Computed values

* Si(100)-2×1 with the dangling bond of every dimer atom saturated by one H, etch step (*Si)2(*SiH)SiH + HCl(g) → (*Si)2SiHCl + *SiH2 (HCl breaking the Si-Si dimer bond; doped with P; P in place of a subsurface Si, two bonds from the site), A_cell = 1.18 nm²: r2SCAN+rVV10 (remark: a state is metallic, and so sensitive to the k-mesh; its k-points omit Γ, so the gap may be too wide) calculated initial thin-slab band gap including surface states 0.00 eV
* non-crystalline Si3N4 with areal densities of 4.3 fluorine atoms/nm² and 4.3 NH groups/nm², etch step (*N)SiF3 + HF(g) + HF(g) → *NH + HF(g) + SiF4(g) (HF breaking the last Si-N back bond, with a second HF as the proton's relay; once the site has reacted with 2 HF), at the Si atom initially coordinated to three F at 1.57, 1.57 and 1.58 Å and one N at 1.68 Å, breaking the 1.68 Å bond, 1.16 nm² supercell: HSE06-D3(BJ)//r2SCAN+rVV10 (remark: one patch of a glass that a learned potential made; one site of one small amorphous model; the reference surface relaxed to a lower form; the surface is metastable, as it has a lower form) calculated initial thin-slab band gap including surface states 5.09 eV, energy of the highest occupied state of the initial slab, referenced to vacuum -7.08 eV, slab LUMO energy vs. vacuum before the reaction step -2.00 eV
* amorphous SiO2 surface bearing 4.1 Si-CH3 groups per square nanometer, etch step (*O)3Si(CH3) + H2O(g) → (*O)3Si(OH) + CH4(g) (H2O replacing CH3), at the Si atom initially coordinated to three O at 1.61, 1.64 and 1.66 Å and one C at 1.84 Å, breaking the 1.84 Å bond, 1.45 nm² supercell: HSE06-D3(BJ)//r2SCAN+rVV10 (remark: one patch of a glass that a learned potential made; one site of one small amorphous model) calculated initial thin-slab band gap including surface states 6.96 eV, energy of the highest occupied state of the initial slab, referenced to vacuum -7.94 eV, slab LUMO energy vs. vacuum before the reaction step -0.98 eV, calculated electronic band gap of the thin slab in the transition structure, with surface states included 6.55 eV